[r2SCAN+rVV10] TaC/Al₀.₆₇Sc₀.₃₃N/TaC stack in short circuit ((0001)-oriented wurtzite film, Ta-terminated (111) electrodes), 8 cation planes thick, ordered alloy with zigzag chains of the rarer cation, rock-salt TaC strained to fit the film, abrupt single-domain model, at the interface that the polarization points toward (remark: not checked against measurements): N_contacts/A for Sc(film)–Ta(electrode) = 10.9 per nm², shortest Sc(film)–Ta(electrode) distance = 3.06 angstrom, average Sc(film)–Ta(electrode) contact distance = 3.06 angstrom
[r2SCAN+rVV10] TaN/Al₀.₆₇Sc₀.₃₃N/TaN stack in short circuit ((0001)-oriented wurtzite film, N-terminated (111) electrodes), 8 cation planes thick, ordered alloy with zigzag chains of the rarer cation, rock-salt TaN strained to fit the film, abrupt single-domain model, at the interface that the polarization points away from (remark: not checked against measurements; the electrode is strained by up to 5.4%; an electrode reconstructed): N_contacts/A for Sc(film)–Ta(electrode) = 7.2 per nm², shortest Sc(film)–Ta(electrode) distance = 3.18 angstrom, average Sc(film)–Ta(electrode) contact distance = 3.19 angstrom, N_contacts/A for Al(film)–Ta(electrode) = 14.5 per nm², shortest Al(film)–Ta(electrode) distance = 3.21 angstrom, average Al(film)–Ta(electrode) contact distance = 3.25 angstrom